DFT results

crystal	symmetry	case	theory	remark	result
HfS2(P-3m1):Nb_Hf 11.1%, 1.7×10²¹ cm⁻³	-	neutral dopants periodically arranged in the layered bulk, cell fixed to the undoped r2SCAN+rVV10 one, spin-orbit interaction omitted	r²SCAN on r²SCAN+rVV10 geometries	not checked against measurements; its carriers are neither clearly free nor bound	mean energy of the minority-spin Nb d level in the conduction band (above the valence band edge) 1.67 eV; bottom of the minority-spin Nb d level in the conduction band (above the valence band edge) 1.26 eV; top of the minority-spin Nb d level in the conduction band (above the valence band edge) 2.57 eV; filling of the minority-spin Nb d level in the conduction band 0.0 %; share on Nb of the minority-spin Nb d level in the conduction band 43 %
α-quartz silicon(IV) oxide	P3221	defect pair of F in an interstitial position and Si-site Al, spin state with total moment 1 μB for defect charge -1 and 0 μB for defect charge -2	HISS	it has rearranged away from the named sites; the pair isn't bound at some charges; from an extrapolated curve; such barriers missed their lab check, and real ones can be far lower	classical capture barrier from the configuration-coordinate curves (hole capture at charge -2) 1.07 eV
gas-phase silylation MoCp2Cl2 + SiH4 → Mo(SiH3)CpCl2 + CpH	-	-	PW6B95-D3(BJ)//ωB97X-D3(BJ)	not checked against measurements; part of the path wasn't followed, so the barrier may be higher	activation enthalpy at 298 K (from separated reactants, singlet path) 195.5 kJ/mol
a-TiO2	-	reaction Ti-O + CH3OH → Ti-OCH3 + H-O of one molecule with one Ti-O bond, final state of the reaction at one typical site: 1.97 Å bond, attacked Ti with 6 O neighbors, leaving O with 3 Ti neighbors, angles to the bond 102° and 145°	r²SCAN+rVV10	a learned potential made the glass; other bonds change too; the attacked bond doesn't fully break	distance from the attacked Ti to the leaving O 2.10 Å; distance from the attacked Ti to the molecule's O 1.95 Å; distance from the molecule's O to the transferred H 2.27 Å; distance from the leaving O to the transferred H 1.03 Å
hafnium zirconate	Pc	defect pair of an O vacancy and Hf-site Mg, polar orthorhombic phase, Hf and Zr in alternate (001) planes, charge +1, spin 1/2, on the O site with 2 Hf and 1 Zr at a mean 2.11 Å, about C1 symmetry, nucleus: Mg with 6 O at 2.06 to 2.31 Å, part of the defect, 2.21 Å from the atom with the most spin	DD-PBE0 on HSE06 geometries	this charge is never the stable one; the isotropic part lacks core polarization	isotropic ²⁵Mg hyperfine coupling a 1.69 MHz; axial ²⁵Mg hyperfine coupling b (A∥ = a + 2b) -0.28 MHz
zincblende GeSi	F-43m	Ge-site Ir, ordered host, 1×10²⁰ defects per cm³ in charge state 0, spin 2S = 1	PBEsol (partly with r²SCAN force constants) + T-matrix and Boltzmann transport	the same calculation in r2SCAN missed its lab check; leaves out scattering by the defect's spin or reorientation; from a small supercell, whose images affect the defect strongly; the real, disordered material conducts heat much less well	mean phonon-defect scattering rate from the force-constant change alone (0.5 THz) 0.12 ns⁻¹; mean phonon-defect scattering rate from the force-constant change alone (1 THz) 2.7 ns⁻¹; mean phonon-defect scattering rate from the force-constant change alone (1.5 THz) 37 ns⁻¹; mean phonon-defect scattering rate from the force-constant change alone (2 THz) 140 ns⁻¹; mean phonon-defect scattering rate from the force-constant change alone (3 THz) 63 ns⁻¹; mean phonon-defect scattering rate from the force-constant change alone (4 THz) 57 ns⁻¹
dissociation step H2(a) → 2 H(a) over Mo(321) with an adlayer of 1.8 C6H6 per nm²	-	slab cell with a surface area of 1.67 nm²	harmonic transition-state theory on optB88-vdW//rev-vdW-DF2	the same calculation in rev-vdW-DF2 missed its lab check on clean surfaces' barriers	log10 of the backward rate constant in s⁻¹ (300 °C, per site at unit coverages) 2.4; log10 of the reaction probability per collision from the gas (300 °C, if the layer doesn't block it) -0.2
the reaction CH* → C* + H* on Al/Ru-terminated RuAl(110)	-	-	RPBE//rev-vdW-DF2	-	activation barrier from the adsorbed reactant 1.01 eV